We ran transition-state theory on r2SCAN+rVV10 on the reaction O-SiHMe2* + NH3 → O-SiMe2(NH2)* + H2 (co-reactant's ligand exchange; following O-H* + SiH2Me2 → O-SiHMe2* + H2; the grafted Si is bonded to one O of the surface) on α-cristobalite SiO2(101) surface with 4.9 single silanol groups/nm² (1.63 nm² cell) (remark: this method missed its lab check on barriers) and found that its base-10 logarithm of the forward reaction rate constant (s⁻¹) from the adsorbed complex at 300 °C is -0.9 and its base-10 logarithm of the forward reaction rate constant (s⁻¹) from the adsorbed complex at 400 °C is 0.8.
We ran transition-state theory on rev-vdW-DF2//r2SCAN+rVV10 on the reaction O-H* + Zr(NMe2)4 → O-Zr(NMe2)3* + HNMe2 (first ligand exchange) on chlorinated α-Al2O3(0001), with 5.1 terminal Cl and 5.1 bridging OH per nm² (1.37 nm² cell) (remark: r2SCAN+rVV10 missed its lab check on barriers; a higher saddle may lie on the way; a lower path may exist) and found that its log10[k(100 °C)/s⁻¹], starting from an intermediate is -33.9, its log10[k(200 °C)/s⁻¹], starting from an intermediate is -24.0, its log10[k(300 °C)/s⁻¹], starting from an intermediate is -17.5 and its log10[k(400 °C)/s⁻¹], starting from an intermediate is -13.0.
When the reaction Ge2H6(g) → Ge2H5* + H* (dissociative adsorption) at the two atoms of the upper terrace's last dimer (bare Si and bare Si) on otherwise hydrogen-covered silicon (001)-(2×1) surface with SB steps in the rebonded configuration (4.73 nm² cell) is calculated with transition-state theory on rev-vdW-DF2//r2SCAN+rVV10 (remark: r2SCAN+rVV10 missed its lab check on barriers), the log10 of the surface reaction rate constant in s⁻¹, starting from the adsorbed state, at 800 °C is 11.4 and the log10 of the surface reaction rate constant in s⁻¹, starting from the adsorbed state, at 1000 °C is 11.5.